Computed values

Fr2Li2Hg2TeSe3 [C2] / PBEsol / bulk modulus B_0: 24 GPa